DFT results

## KRb5Ag2Br4 in C2/m
r²SCAN results
electron effective mass m*: 0.69 m_e

## copper(I) dicyanamide (CuC2N3) in #63, uniaxially strained by -2% along [001]
rev-vdW-DF2 results
electron effective mass m*: 0.40 m_e

## scandium tribromide (ScBr3) in #176
LDA results
electron effective mass m*: 1.22 m_e

## Zn2Sc3AlO8 in R-3m, on the lattice of Zn2Ga3AlO8
GGA-PBEsol results
electron effective mass m*: 0.49 m_e

## LiAg2TaSe4 in I-4, -1.5% uniaxial strain along [100]
HSE06 results
remark: doubtful
electron effective mass m*: 0.73 m_e

## spinel CdGa2O4 in Fd-3m, at 4 GPa
HSE06 results
electron effective mass m*: 0.25 m_e

## ScSF in #59
TPSS results
electron effective mass m*: 1.91 m_e

## C2Sb2O6S2 in #15, under 6 GPa
r2SCAN+D3(BJ) results
electron effective mass m*: 0.88 m_e

## TaYN2O in #154
GGA-PBEsol results
remark: doubtful
electron effective mass m*: 0.50 m_e

## C8O4S2 in Pnnm, on the lattice of C8O4Se2
r2SCAN+D4 results
remark: doubtful
electron effective mass m*: 2.98 m_e

## RhNaS2 in #164
HSE06 results
electron effective mass m*: 0.39 m_e

## PtSnZrS6 in #156, (0001) in-plane biaxial strain of -0.5%
LDA results
electron effective mass m*: 0.54 m_e

## CoCdSe2 in #115
r2SCAN+rVV10 results
remark: not the ground state
electron effective mass m*: 0.97 m_e

## TaYMgBaO6 in #216
rMS-RPBEl results
electron effective mass m*: 0.79 m_e

## Ga2B3N5 in #8, (010)-plane biaxial strain: +1.5%, cell clamped out of plane
GGA-PBEsol results
electron effective mass m*: 0.44 m_e

## PbSiO3 in Pm-3m
HSE06 results
electron effective mass m*: 0.31 m_e

## AgSrTeI in #129
LMBJ results
electron effective mass m*: 0.30 m_e

## C10H14O4Pt in #2
TASK results
remark: doubtful
electron effective mass m*: 3.21 m_e

## α-arsenic(III) telluride in #12, uniaxially strained by +3% along [001]
PBEsol+D3 results
electron effective mass m*: 0.10 m_e
lab value: unstrained As2Te3 (C2/m): electron mass = 0.36 m_e (300 K)

## HgTlN3O6 in R3
GGA-PBEsol results
electron effective mass m*: 0.45 m_e

## ordered Sc0.25Ga0.5Al0.25N in #6
GGA-PBEsol results
electron effective mass m*: 0.28 m_e

## ordered HfS1.5Se0.5 in #8
HLE17 results
electron effective mass m*: 1.08 m_e

## Ba3ZrTi2O9 in Amm2, -0.5% biaxial strain in the (001) plane
LAK results
electron effective mass m*: 0.73 m_e

## potassium cyanide (KCN) in #160
HSE06 results
remark: doubtful
electron effective mass m*: 0.83 m_e

## ordered CuIn0.5Ga0.5S2 in #121, under 1.5 GPa
r²SCAN results
electron effective mass m*: 0.14 m_e

## monoclinic ZrO2 in P21/c, -4.5% uniaxial strain along [001]
GGA-PBEsol results
electron effective mass m*: 1.65 m_e

## BiInAg2I6 in #146
HSE06 results
remark: doubtful
electron effective mass m*: 0.48 m_e

## CdAg2SiSTe3 in #1, ordering with P1 symmetry, 50% of pairs unlike
r²SCAN results
electron effective mass m*: 0.14 m_e

## Cs2AuH5 in I4mm, -3% biaxial strain in the (001) plane
PBEsol+D4 results
electron effective mass m*: 0.66 m_e

## oxygen difluoride (OF2) in #62, under 2 GPa
rev-vdW-DF2 results
electron effective mass m*: 1.89 m_e

## RbAg2PS4 in I-42m
GGA-PBEsol results
electron effective mass m*: 0.23 m_e

## zinc telluride (ZnTe) in #62
r²SCAN results
electron effective mass m*: 0.31 m_e
lab value: ZnTe (phase not stated): electron mass = 0.122 m_e (3.5 K, cyclotron resonance)